First-principles data

compound & functional & spacing [Å] \\
\hline
Na(110)/TiO2-terminated BaTiO$_3$(001) (cubic perovskite type) interface & r²SCAN+rVV10 & 1.82 \\
Au(001)/Al-terminated V$_2$AlC(0001) (211 MAX type) interface & r²SCAN+rVV10 & 2.02 \\
In(101)/TiO2-terminated SrTiO$_3$(001) (cubic perovskite type) interface & r²SCAN+rVV10 & 2.55 \\
Fe(110) on Bi2O3(−101) (bismite structure) & r²SCAN+rVV10 & 1.42 \\
Ru(0001) on NiSi2(110) (fluorite structure) & r²SCAN+rVV10 & 1.92 \\
Mo(110)/SnO(001) (litharge type) interface & r²SCAN+rVV10 & 2.40 \\
Ti(0001)/RuSi(110) (caesium chloride type) interface & r²SCAN+rVV10 & 2.14 \\
Au(111)/CuAlO$_2$(01$\bar{1}$2) (delafossite type) interface & r²SCAN+rVV10 & 2.40 \\